First-principles data

[optB86b-vdW] trigonal Al11Co (P-3m1, #164), neutral interstitial B, 48-atom supercell (remark: doubtful): total spin moment ms of the cell = 2.06 Bohr magnetons
[MVS] rock-salt barium oxide, Si substituting for O, 12.5% Si doping: total spin moment ms of the cell = 2.008 Bohr magnetons, maximum spin magnetic moment on a single atom = 0.502 Bohr magnetons
[r²SCAN+D3(BJ)-ATM] ZrNb3O6 (R-3), Ti substituting for Nb, 1 in 12: total spin moment ms of the cell = 1 Bohr magnetons, maximum spin magnetic moment on a single atom = 0.272 Bohr magnetons
[PBEsol] KNaGdTaO5 (P4/nmm), Se substituting for O (6-fold site), 1 in 20: total spin moment ms of the cell = 28 Bohr magnetons, maximum spin magnetic moment on a single atom = 6.875 Bohr magnetons
[r2SCAN] thortveitite-type scandium pyrogermanate, Ag substituting for Ge, on 1 of 6 sublattice sites: total spin moment ms of the cell = 1 Bohr magnetons, maximum spin magnetic moment on a single atom = 0.592 Bohr magnetons
[r2SCAN] K2TeSe3 (P21/c), As substituting for Se (site 3 of 3), 1 in 12 (remark: doubtful): total spin moment ms of the cell = 0.500 Bohr magnetons, maximum spin magnetic moment on a single atom = 0.135 Bohr magnetons
[PBEsol] Li2MnI5 (Cm), neutral I vacancy (site 1 of 4), 32-atom cell: total spin moment ms of the cell = 17 Bohr magnetons, maximum spin magnetic moment on a single atom = 4.016 Bohr magnetons
[MS0] orthorhombic GeKRbZn (Amm2, #38), neutral interstitial K, 32-atom supercell (remark: doubtful): total spin moment ms of the cell = 0.232 Bohr magnetons, maximum spin magnetic moment on a single atom = 0.014 Bohr magnetons
[PBEsol] PbCd5S3Se3 (Cm), neutral Cd vacancy (site 3 of 5), 36-atom cell (remark: doubtful: the moment doesn't fit the electron count, so bands are partly filled on this k-mesh): total spin moment ms of the cell = 1.454 Bohr magnetons, maximum spin magnetic moment on a single atom = 0.166 Bohr magnetons
[PBEsol] triclinic O4TiV (P-1, #2), P substituting for O (site 3 of 4), on 1 of 24 sublattice sites: total spin moment ms of the cell = 5 Bohr magnetons, maximum spin magnetic moment on a single atom = 0.732 Bohr magnetons
[LDA] orthorhombic H2KN (P21212, #18), neutral H vacancy, 32-atom supercell: total spin moment ms of the cell = 1 Bohr magnetons, maximum spin magnetic moment on a single atom = 0.535 Bohr magnetons
[PBEsol+D3] monoclinic AlBGaN3 (Cc, #9), neutral Al vacancy, 36-atom supercell: total spin moment ms of the cell = 2.958 Bohr magnetons, maximum spin magnetic moment on a single atom = 0.264 Bohr magnetons
[r2SCAN] monoclinic AsNaSSe (Cc, #9), neutral As vacancy, 32-atom supercell: total spin moment ms of the cell = 1 Bohr magnetons, maximum spin magnetic moment on a single atom = 0.257 Bohr magnetons
[PBEsol] α-PbCl2-type manganese(II) fluoride, neutral Mn vacancy, 24-atom supercell (remark: not the ground state): total spin moment ms of the cell = 33 Bohr magnetons, maximum spin magnetic moment on a single atom = 4.305 Bohr magnetons
[r2SCAN] triclinic AuF6Sb (P-1, #2), neutral Au vacancy, 32-atom supercell (remark: doubtful): total spin moment ms of the cell = 0.402 Bohr magnetons, maximum spin magnetic moment on a single atom = 0.326 Bohr magnetons
[PBEsol] MnNiZn6 (P4/mmm), Cu substituting for Ni, 1 in 4 (remark: doubtful): total spin moment ms of the cell = 11.39 Bohr magnetons